When the (100) surface of MgIrZn2 [I4/mmm] (5.7 Å film) is calculated with HISS+SOC (remark: doubtful: it includes the strain energy of another functional's geometry), the γ_surf is 1.6 J/m2.
When a film with its surfaces parallel to the (100) planes of intermetallic Au4Ag5In (approximately 7 Å thick, indexed in the ordered unit cell, with Li on the outermost Ag sites) is calculated with TM (remark: doubtful), the density of electronic states g(E) within roughly 0.2 eV on either side of the Fermi level is 0.248 states/eV per atom.